CCSD(T)//ωB97X-D3(BJ) predicts that the gas-phase ion-pair formation e⁻ + As(NH2) → As⁺ + NH2⁻ + e⁻ (remark: not checked against measurements; a ground state's spin is unsure; an atom's spin-orbit lowering may be too small) has a 0 K thermochemical limit for the reaction of 11.57 eV.
ωB97M-V//ωB97X-D3(BJ) gives gaseous Rh(O2CH)⁺ (cation of: (formato)rhodium) a ground-state multiplicity of 2.
transition-state theory on rev-vdW-DF2//r²SCAN+rVV10 predicts that the reaction Hf(NEtMe)4 → C12H31HfN4* + H* (by C-H scission; Hf(NEtMe)4 = tetrakis(ethylmethylamido)hafnium) at a full inhibitor layer of ethanol (bound by EtOH → C2H5O* + ½ H2; 5.7 per nm²) on bare (0001) face of ruthenium (in-plane cell area 1.57 nm², pressure of the gas 10 Pa) (remark: not checked against measurements; a product has no bond to the surface, and might desorb; an unconfirmed saddle; assumes that the H is carried off; the inhibitors move aside, over an unknown barrier; with estimated vibrations) has a log10 of the net rate per site in s⁻¹ at 150 °C, ignoring competing reactions of -20.7, a log10 of the net rate per site in s⁻¹ at 250 °C, ignoring competing reactions of -18.1 and a log10 of the net rate per site in s⁻¹ at 350 °C, ignoring competing reactions of -16.3.
r²SCAN on r²SCAN+rVV10 geometries predicts that an isolated slab with 2 metal-atom layers built from bulk P42/nmc Hf0.5Zr0.5O2 in the (110) orientation (hkl relative to a 3.6 Å × 3.6 Å × 5.2 Å cell, alternating Hf and Zr cation planes, each surface covered with 2 H2O per 26 Å² cell) (remark: not checked against measurements) has an energy above the monoclinic bulk (space group P21/c), with H2O referenced to the free molecule at 0 K of -98.3 meV per cation and an energy of the parent bulk crystal relative to the bulk monoclinic (P21/c) phase of 114.1 meV per cation.
r²SCAN predicts that a Ga atom (bonded to 5 O; 2.52 Å from the defect) at an O vacancy (charge +2; the missing O was bonded to 3 Ga; nearest metals Ga at 2.4 Å, Ga at 2.5 Å, Ga at 2.6 Å, Ga at 2.8 Å and Zn at 3.0 Å) in amorphous oxide of Ga and Zn in the atomic ratio 2:1 (remark: such values missed their lab check; a learned potential made the glass; includes a lasting rearrangement of the glass) has a ⁷¹Ga quadrupole coupling constant (C_Q) of 24.9 MHz and a ηQ of 0.26.
r²SCAN-D4//ωB97X-D3(BJ) gives the gas-phase dissociation AlMe(OMe) → AlMe + OCH3 (remark: not checked against measurements) a bond dissociation energy at 0 K of 3.48 eV.
r²SCAN predicts that the intrinsic stacking fault on (111) in InAs (space group F-43m) (under 2% compressive biaxial strain in the plane) has an excess volume per unit fault area, ΔV/A of 0.01 Å and an electron potential energy discontinuity at the fault, positive if higher on the cation-face side of 0.013 eV.
r²SCAN+rVV10 predicts that monolayer NbOCl2 in the NbOI2 structure (at -2% strain along the halogen-bridged axis with the other axis held, relaxed from a polar start) (remark: not checked against measurements) has a lattice constant along the metal-oxygen chain axis of 3.866 Å, a lattice constant along the halogen-bridged axis of 6.547 Å, a thickness between the outermost atomic planes of 3.92 Å, a metal dimerization (long minus short metal-metal distance across the halogen bridges) of 0.760 Å, an in-plane electric polarisation (P_2D) of 148 pC/m and an effective charge from the dipole moment per metal atom divided by its polar displacement of 9.8 e.
r²SCAN + T-matrix and Boltzmann transport predicts that a silicon-for-aluminum substitution in cubic aluminum monophosphide (net charge +1 per defect, number density 1 x 10^20/cm^3, scattering by free charge carriers excluded) (remark: this method missed its lab check on dopants that give free carriers; the defect's scattering is probably a little low) has a mean phonon-defect scattering rate at 1 THz (force-constant perturbation only) of 0.011 ns⁻¹, a mean phonon-defect scattering rate at 1.5 THz (force-constant perturbation only) of 0.059 ns⁻¹, a mean phonon-defect scattering rate at 2 THz (force-constant perturbation only) of 0.22 ns⁻¹, a mean phonon-defect scattering rate at 3 THz (force-constant perturbation only) of 2.5 ns⁻¹, a mean phonon-defect scattering rate at 4 THz (force-constant perturbation only) of 14 ns⁻¹ and a mean phonon-defect scattering rate at 6 THz (force-constant perturbation only) of 32 ns⁻¹.
a collision-limit estimate on CCSD(T)//PBE0-D3(BJ) predicts that the gas-phase reaction [BH2(NH2)]2 → 2 BH2(NH2) (remark: not checked against measurements) has an upper bound on log10(k∞/s⁻¹) at 200 °C of 12.0.
r²SCAN-D4/SMD//B3LYP-D4 gives the solution-phase reaction CH3C(O)OOH + GeH(GeH3)(SiH3)2 → CH3COOH + GeH(SiH3)2(OGeH3) (solvent: water) (in pure water, 1 M undissociated molecules, continuum solvation only) (remark: checked against only a few measurements) a ΔG at 25 °C of -316.9 kJ/mol.
PBEsol on rescaled r²SCAN geometries gives vacancy-trapped hydrogen in cubic elemental tantalum (space group #229) (H neighboring 5 Ta, incl. vacancy formation, μ_H from H2(g)) (remark: not checked against measurements) an E_sol (no ZPE) of 2.34 eV and an E_sol incl. r2SCAN ZPE of 2.36 eV.
r²SCAN ΔSCF on r²SCAN+rVV10 geometries gives an O atom (in O3; bonded to 2 O) of reacted O3 (turned into CH3O3 (with CH3 from the slab, on Si)) on (101) face of alpha-cristobalite (SiO2) bearing 4.9 silicon-bonded CH3 groups per square nanometer (surface coverage 0.61 nm⁻²) (remark: its lab check passed, but had no case like this; other products may be lower) an O 1s CLS in the initial-state approximation, relative to the substrate peak of 3.64 eV.
rev-vdW-DF2 gives Ti(NH)I* on N/Ti-terminated TiN(100) a sum of net atomic Bader charges over the adsorbate of -0.27 e, a work function change upon adsorption at one adsorbate per 1.07 nm² of 0.63 eV and an ω_max of the adsorbate (harmonic) of 3437 cm-1.
r²SCAN+rVV10//rev-vdW-DF2 gives CCHCHO(ads) → CCHCO(ads) + H(ads) on the Co(0001) surface (remark: not checked against measurements) a ΔEr (each adsorbed species calculated separately) of 0.09 eV.
transition-state theory on HSE06-D3(BJ)//r²SCAN+rVV10 predicts that WF6 adsorbed on a full inhibitor layer of acetic acid (bound by AcOH + NH2* → C2H3O2* + NH3; 4.3 per nm²) on amorphous Si3N4 with surface densities of 4.3 NH2 and 4.3 NH per nm² (in-plane cell area 1.16 nm², pressure of the gas 10 Pa) (remark: not checked against measurements; one patch of a glass that a learned potential made; the slab has a lower form; with estimated vibrations) has a log10 of the equilibrium fractional coverage of the molecular (non-dissociated) precursor state at 400 °C, ignoring its reactions of -8.7.
HSE06 ΔSCF predicts that an O atom (bonded to 3 Al at 1.76 to 1.98 Å; 2.6 Å from the defect's centre; 2.0 Å into the amorphous Al2O3 from the interface) at interstitial H (charge +1; 1.5 Å into the amorphous Al2O3 from the interface) in a stack of orthorhombic Hf0.5Zr0.5O2(100)/amorphous Al2O3 stack (remark: atoms' shifts narrowly missed their lab check; one small model of the interface; the alloy is an ordered stand-in; includes this model's interface dipole) has a core-level O 1s binding-energy shift (relative to the mean line inside the orthorhombic Hf0.5Zr0.5O2 without the defect) of 0.55 eV.
r²SCAN predicts that an O atom (bonded to 1 Ga and 2 Zn; to 1 Ga and 3 Zn without the defect; 3.06 Å from the defect) at interstitial H (charge -1; as H on metal; nearest metals Zn at 1.6 Å, In at 2.1 Å, Ga at 2.3 Å, Ga at 2.9 Å and Ga at 3.0 Å) in amorphous InGaZnO4 (cooled at 270 K/ps) (remark: not checked against measurements; a learned potential made the glass; usually not the lowest form at this charge; without the cell's charged background, about 0.2 eV higher per unit of positive charge; with the core hole its sign may differ) has a ΔEB(O 1s, initial state) with respect to the pristine-film O average of -0.88 eV and an initial-state chemical shift of the O 1s XPS binding energy from the same atom's defect-free value of -0.20 eV.
HSE06 gives chlorine substituting for oxygen in amorphous indium gallium zinc oxide (In:Ga:Zn = 1:2:1) (O site originally coordinated by two Ga (1.95, 1.98 Å), one Zn (2.03 Å) and one In (2.16 Å)) (remark: a learned potential made the glass; not checked against measurements; one site in one model) an O-vacancy filling reaction energy vs. ½Cl2 (q_empty = 0, q_filled = +1, EF at CBM, favorable below zero) of -1.87 eV and an O-vacancy filling reaction energy vs. ½Cl2 (q_empty = +2, q_filled = +1, EF at CBM, favorable below zero) of -2.29 eV.
rev-vdW-DF2 on r²SCAN+rVV10 geometries gives one Cs atom on ideal, vacancy-free freestanding monolayer graphene (remark: not checked against measurements) an out-of-plane migration barrier through the layer from the landing site of 18.45 eV.
ωB97M-V//ωB97X-D3(BJ) predicts that gaseous MoCl3(PMe3)2⁺ (triplet, cation of: trichlorobis(trimethylphosphine)molybdenum) (remark: the singlet is spin-contaminated, so the true gap is probably about twice this) has a ΔE_elec(singlet − triplet) of 0.36 eV.
PBE0-D3(BJ) on r²SCAN+rVV10 geometries predicts that the reaction Si-Si + H2O → Si-OH + H-Si of one molecule with one Si-Si bond in silicon-rich amorphous SiN:H network in which H makes up 13% of the atoms (Si52N56H16 cell) (for one 2.34 Å bond taken as typical, between an attacked Si with 3 N and 1 Si nearest neighbours and a leaving Si with 2 N and 2 Si at 98°, 118° and 121° to the bond) (remark: the glass is a bond-switching model) has a calculated HOMO–LUMO gap at Γ of the initial molecule-free cell of 4.08 eV, a calculated reactant-state energy gap of the cell at the Gamma point (molecule alongside) of 4.01 eV and a calculated Γ-point band gap of the product supercell of 4.08 eV.
DD-r²SCAN gives In on Si's site next to interstitial Si in diamond cubic Si (space group Fd-3m) (in its lowest form at each charge) a lowest eigenvalue of the elastic dipole tensor in charge state 0 (positive for lattice expansion) of 9.9 eV, a middle principal value of the elastic dipole tensor Pij at q = 0 (positive = expands the crystal) of 10.4 eV and a P1 in the 0 charge state (elastic dipole principal values ordered P1 ≥ P2 ≥ P3, positive for dilatation of the crystal) of 17.3 eV.
transition-state theory on r²SCAN+rVV10 predicts that the reaction SiH2Cl2(g) → SiHCl2* + H* (dissociative adsorption; SiHCl2 goes to the Ge atom and H to the Si atom) at the two atoms of one dimer (bare Si and bare Ge) on clean Si0.75Ge0.25(001)-2×1, strained to the lattice of Si (−1.0%) (2.36 nm² cell) (remark: this method missed its lab check on barriers; one random arrangement of the alloy) has a log₁₀ of the first-order rate constant for reaction from the adsorbed state, in s⁻¹, at 800 °C of 10.2 and a log₁₀ of the first-order rate constant for reaction from the adsorbed state, in s⁻¹, at 1000 °C of 10.5.
RPBE//r²SCAN+rVV10 predicts that an inhibitor layer of aniline (bound by aniline → C6H6N* + ½ H2) on bare W(110) (1.48 nm² cell) (remark: r2SCAN+rVV10 missed its lab check on layers' densities and losses; the full layer's count is a toss-up) has a saturation coverage, until sites run out or further molecules gain over 2.0 eV less than the first of 2.7 molecules per nm².
transition-state theory on r²SCAN+rVV10 gives bis(ethylcyclopentadienyl)ruthenium adsorbed on a full inhibitor layer of 1-octanethiol (bound by OctSH → C8H17S* + ½ H2; 6.1 per nm²) on bare (111) face of copper (in-plane cell area 1.48 nm², pressure of the gas 10 Pa) (remark: not checked against measurements; with estimated vibrations) a log10 of the equilibrium fractional coverage of the molecular (non-dissociated) precursor state at 250 °C, ignoring its reactions of -10.9.
HSE06 (partly with r²SCAN force constants) + T-matrix and Boltzmann transport gives interstitial F in zinc-blende GaP (space group F-43m) (charge -1, no free-carrier scattering, 1e20 defects/cm³) (remark: the same calculation in r2SCAN missed its lab check on dopants that give free carriers; the defect's scattering is probably a little low) a loss of lattice thermal conductivity (LTC) at 300 K of 56 % and a thermal resistivity increment ΔW (300 K) of 11 m K/kW.
ωB97M(2)//PBE0-D3(BJ) gives the gas-phase reaction TaF4(NEt2) → TaF4(NHEt) + C2H4 (remark: not checked against measurements) a one-step enthalpic barrier at 298 K of 288.6 kJ/mol.
PBE0-D3(BJ)//ωB97X-D3(BJ) predicts that the gas-phase ion-pair formation e⁻ + GeH2F2 → GeHF2⁺ + H⁻ + e⁻ (remark: not checked against measurements) has a 0 K thermochemical limit for the reaction of 11.83 eV.
HSE06 gives an O vacancy near the interface of Al2O3 on Si(001) (5.4 Å into the amorphous Al2O3 from interface 1, the upper (001) face of Si against Al2O3, at a site bonded to 4 Al) (remark: one site in one model; one charge is only metastable; not converged with the cell's size; a lower structure may be missing; this method missed its lab check; includes rebonding) a vertical transition level relative to the Si valence band maximum, q = +1 → +2 of 0.00 eV, a reorganisation energy released in charge state +2 after vertical charge transition from +1 of 2.16 eV and a ΔQ (+2/+1) of 6.4 amu^½ Å.
ωB97M-V//PBE0-D3(BJ) gives the gas-phase reaction GaH(NMe2)2 → GaH(NMe2) + NMe2 (remark: not checked against measurements) a reaction enthalpy for bond cleavage at 298 K of 312.1 kJ/mol, a G(products) − G(reactants) at 298 K and 1 bar of 256 kJ/mol, a G(products) − G(reactants) at 500 K and 1 bar of 216 kJ/mol and a G(products) − G(reactants) at 700 K and 1 bar of 177 kJ/mol.
HSE06 predicts that a zirconium interstitial in m-zirconium(IV) oxide (charge +1, spin 1/2, about C1 symmetry, nucleus: Zr with 7 O at 2.06 to 2.33 Å and 1 Zr at 2.57 Å, 2.57 Å from the atom with the most spin) (remark: hardly checked against measurements for such a metal; much of the isotropic part may be the PAW potential's error; the isotropic part is numerically unsure by about 3 MHz; the orbital term is left out, and may be large; the isotropic part lacks core polarization) has a ⁹¹Zr Fermi contact term A_iso of 8.51 MHz.